{"compound": "Sc2Ni2Be15", "space_group": "R-3m", "method": "r2SCAN meta-GGA", "magnetization M [μB/atom]": 0.00}
{"compound": "RhMnBa2O6", "space_group": "C2/m, monoclinic", "method": "r2SCAN+U", "magnetization M [μB/atom]": 0.00}
{"compound": "CeAuGa", "space_group": "Imm2", "method": "r2SCAN meta-GGA", "magnetization M [μB/atom]": 0.36}
{"compound": "Li5SiN3", "space_group": "C222_1, orthorhombic", "method": "DFT (PBE)", "magnetization M [μB/atom]": 0.00}
{"compound": "CoFeBaAs2", "space_group": "I-4m2, tetragonal", "method": "r2SCAN meta-GGA", "magnetization M [μB/atom]": 0.00}
{"compound": "CoReP", "space_group": "Pnma, orthorhombic", "method": "DFT (PBE)", "magnetization M [μB/atom]": 0.00}
{"compound": "Li5CuO3", "space_group": "Immm", "method": "r2SCANh", "magnetization M [μB/atom]": 0.00}
{"compound": "ZnTe", "space_group": "P-3m1", "method": "r2SCAN+rVV10", "magnetization M [μB/atom]": 0.00}
{"compound": "SnCs", "space_group": "C2/c, monoclinic", "method": "r2SCAN meta-GGA", "magnetization M [μB/atom]": 0.00}
{"compound": "Pa2Pt5In4", "space_group": "R3m", "method": "r2SCAN meta-GGA", "magnetization M [μB/atom]": 0.00}
{"compound": "NiHf2N2", "space_group": "I4/mmm", "method": "r2SCAN meta-GGA", "magnetization M [μB/atom]": 0.00}
{"compound": "LaSb3F12", "space_group": "Cm, monoclinic", "method": "r2SCAN+D3", "magnetization M [μB/atom]": 0.00}